According to HSE06, a (001)-oriented surface of Au6RuHf2 (C2/m, No. 12) (t_film = 6.2 Å) (remark: doubtful: it includes the strain energy of another functional's geometry) has an E_surf of 1.6 J m⁻².
At the LDA level, the H_i⁰ defect in ruthenium metal (R-3m, No. 166) (36-site supercell, all Δμ = 0 relative to the elemental phases) (remark: doubtful: it includes the strain energy of another functional's geometry) shows a defect formation energy of -0.2 eV.
At the HSE06 level, a (100)-oriented film of Al3MoTi2 (film thickness ~8 Å, plane indexed on the ordered lattice) shows a N(E) within ~0.2 eV of EF of 0.343 states/eV per atom.
At the mBJ level, the V_S⁰ defect (site 2 of 2) in ordered Mg0.5Hg0.5S (Pmc21, No. 26) (32-atom supercell) shows a computed max. energy gap near EF of 2.477 eV and a computed HOMO-LUMO energy gap ΔEHL of 2.477 eV.
At the PBEsol level, a neutral Zr vacancy in a sheet of HfZrS2Te2 (36-atom cell, from the pure elements) (remark: doubtful) shows a defect formation energy of 6.5 eV.
At the PBEsol level, a (100)-oriented surface of ZnIr3 (I4/mmm, No. 139) (t_film = 9.6 Å) shows a N(E) within ~0.2 eV of EF of 0.962 states/eV per atom.
According to optB88-vdW, the Al_Co defect (site 1 of 3) in Co7Rh (P-6m2, No. 187) (on 1 of 21 sublattice sites) has a N(E) within ~0.4 eV of EF of 1.175 states/eV per atom, a degree of spin polarisation around EF of -26.37 %, a total spin magnetic moment of the cell of 31.49 Bohr magnetons and a highest spin magnetic moment among all atomic sites of 1.610 Bohr magnetons.
According to SOGGA, the V_Ni⁰ defect in Ni3Co4 (P63/m, No. 176) (28-atom supercell) (remark: doubtful) has a total spin magnetic moment of the cell of 33.83 Bohr magnetons.
At the rVV10 level, an isolated sheet of PtCoSe4 (P2/m, No. 10) (2L) shows a N(E) within ~0.2 eV of EF of 0.740 states/eV per atom.
At the HSE06 level, the Zn_Cd⁰ defect (site 2 of 2) in ordered Cd0.5Zn0.5Se0.5Te0.5 (I212121, No. 24) (32-atom supercell) shows a computed max. energy gap near EF of 1.656 eV and a computed HOMO-LUMO energy gap ΔEHL of 1.656 eV.
According to HISS, a (110)-oriented surface of SnInZn (F-43m, No. 216) (t_film = 13.9 Å) has a work function φ of 4.3 eV.
At the HSE06+D3(BJ) level, a neutral Hf-on-Zr antisite (site 2 of 4) in HfZr4Se7Te3 (P3m1) (45-atom cell) shows a N(E) within ~0.4 eV of EF of 0.137 states/eV per atom.
According to PBEsol+DMFT, Zn2MnPN4 (Fmm2) has a largest long-lived d-shell local moment in the paramagnetic state of 3.956 Bohr magnetons and a max. d-shell μ_inst of 4.060 Bohr magnetons.
According to PBEsol, Cu5Co2 (C2/m, No. 12) has a mean atomic volume of 11 A^3/atom.
According to LDA+U, a (110)-oriented surface of VGeO4 (I41md, No. 109) (t_film = 4.4 Å) has an E_vac − E_CBM of 5.6 eV.
According to rVV10, the P_Se defect (site 1 of 4) in Pt3SnSe8 (P-3m1, No. 164) (on 1 of 32 sublattice sites) has a N(E) within ~0.4 eV of EF of 0.241 states/eV per atom.
According to HSE06, BaCaPt3Cu (R3m) has a bulk modulus of 103 GPa.
At the optB86b-vdW level, Au substituting for Ta in ferroelectric LiTaO3 (R3c) (1 in 14) (remark: doubtful: it includes the strain energy of another functional's geometry) shows a substitution energy of 11.7 eV.
According to PBEsol, the (110) surface of CaLa2Cu3 (P4/mmm) (10.0 Å film) has a work function φ of 2.8 eV.
According to BEEF-vdW, the (11-20) surface of CaIrGaAl (R3m) (12.8 Å film) has a computed VBM–CBM gap of 0.0 eV.
According to PET-OMat-S (machine-learned potential), PtNi3Pd8Co4 (R3m, No. 160) has a bulk modulus of 175 GPa.
According to r²SCAN, NaRb2As (P63/mmc, No. 194) has a computed lowest direct bandgap of 0.500 eV.
According to HSE06, a (100)-oriented surface of VGeSb (P4/nmm, No. 129) (t_film = 3.6 Å) (remark: doubtful) has an E_vac − E_CBM of 4.0 eV.
At the vdW-DF-cx level, a neutral Ba vacancy (site 2 of 2) in Ba3Ti2PbO9 (P-3m1) (30-atom cell) (remark: doubtful: the moment doesn't fit the electron count, so bands are partly filled on this k-mesh) shows a total spin magnetic moment of the cell of 1.186 Bohr magnetons and a highest spin magnetic moment among all atomic sites of 0.153 Bohr magnetons.